Computed values

We ran CCSD(T)//ωB97X-D3(BJ) on gaseous SiCl(OMe)3 (name: chlorotrimethoxysilane) (remark: not checked against measurements) and found that its vertical ionization energy is 11.08 eV and its adiabatic ionization energy is 10.14 eV. When gaseous CoH(cod) (name: (1,5-cyclooctadiene)hydridocobalt) is calculated with PBE0-D3(BJ)//ωB97X-D3(BJ) (remark: not checked against measurements; a ground state's spin is unsure), the vertical ionization energy is 6.55 eV, the adiabatic ionization energy (the cation is rearranged) is 6.19 eV and the adiabatic electron affinity is 0.51 eV. When gaseous Hf(NHMe)(NMe2)3 (name: tris(dimethylamido)(methylamido)hafnium) is calculated with PBE0-D3(BJ)//ωB97X-D3(BJ) (remark: not checked against measurements), the vertical ionization energy is 7.09 eV and the adiabatic ionization energy is 6.75 eV. We ran CCSD(T)//ωB97X-D3(BJ) on gaseous BBr3(thf) (name: tribromo(tetrahydrofuran)boron) (remark: not checked against measurements) and found that its vertical ionization energy is 9.42 eV, its adiabatic ionization energy is 8.97 eV, its adiabatic electron affinity (the anion is in loosely held pieces) is 0.38 eV and its anion vertical detachment energy (the anion is in loosely held pieces) is 2.06 eV. We ran CCSD(T)//ωB97X-D3(BJ) on gaseous GaCpCl2 (name: dichloro(cyclopentadienyl)gallium) (remark: not checked against measurements) and found that its vertical ionization energy is 9.35 eV, its adiabatic ionization energy (the cation is rearranged) is 8.64 eV, its adiabatic electron affinity (the anion is rearranged) is 1.46 eV and its anion vertical detachment energy (the anion is rearranged) is 2.96 eV. We ran B2GP-PLYP-D3(BJ)//ωB97X-D3(BJ) on gaseous Ge(hmds)(OH) (name: (bis(trimethylsilyl)amido)(hydroxo)germanium) (remark: not checked against measurements) and found that its vertical ionization energy is 8.91 eV, its adiabatic ionization energy is 8.12 eV, its adiabatic electron affinity is 0.41 eV and its anion vertical detachment energy is 1.01 eV. We ran PBE0-D3(BJ)//ωB97X-D3(BJ) on gaseous NbF4(NHtBu) (name: (tert-butylamido)tetrafluoroniobium) (remark: not checked against measurements) and found that its vertical ionization energy is 9.91 eV, its vertical electron affinity is 1.07 eV, its adiabatic electron affinity is 1.61 eV and its anion vertical detachment energy is 2.16 eV. When gaseous Co(CO)2(NO)(PMe3) (name: dicarbonyl(nitrosyl)(trimethylphosphine)cobalt) is calculated with ωB97M-V//ωB97X-D3(BJ) (remark: not checked against measurements; spin-contaminated), the vertical ionization energy is 7.26 eV, the adiabatic ionization energy is 6.72 eV, the adiabatic electron affinity is 0.50 eV and the anion vertical detachment energy is 1.20 eV. We ran B2GP-PLYP-D3(BJ)//ωB97X-D3(BJ) on gaseous AlMe2(NC4H8) (name: dimethyl(pyrrolidino)aluminium) and found that its vertical ionization energy is 8.07 eV. We ran CCSD(T)//ωB97X-D3(BJ) on gaseous SiEt(OMe)3 (name: ethyltrimethoxysilane) (remark: not checked against measurements) and found that its vertical ionization energy is 10.19 eV and its adiabatic ionization energy is 9.02 eV. When gaseous Hf(CF3)Cl3 (name: trichloro(trifluoromethyl)hafnium) is calculated with ωB97M-V//ωB97X-D3(BJ) (remark: not checked against measurements; probably too low, as the hole spreads too widely), the vertical ionization energy is 11.37 eV. When gaseous Cr(CO)5(NCMe) (name: (acetonitrile)pentacarbonylchromium) is calculated with r²SCAN-D4//ωB97X-D3(BJ) (remark: not checked against measurements; the double hybrid and the other functionals disagree), the vertical ionization energy is 7.58 eV and the adiabatic ionization energy is 7.43 eV.